DFT results

Task: estimate the HSE06 on r²SCAN geometries result for an O atom (neighbours Ga at 1.85 Å (which has 4 O), Ga at 1.90 Å (3 O), Zn at 2.27 Å (5 O), In at 2.36 Å (5 O); 2.69 Å from the defect) at an O vacancy (charge +1; the missing O was bonded to 2 In and 1 Ga; nearest metals Ga at 1.9 Å, In at 2.1 Å, In at 3.0 Å, Ga at 3.7 Å and Ga at 3.7 Å) in glassy InGaZnO4 (remark: a learned potential made the glass; it may ionize in a larger cell; this form is never the stable one in HSE06).
Answer: atomic s spin population ρs in the PAW sphere 0.015 electrons and p spin population ρp inside the atom's PAW sphere 0.066 electrons